Computed values

Cr3GaMg2S8 (No. 166) by r2SCAN → atomic volume 19 A^3/atom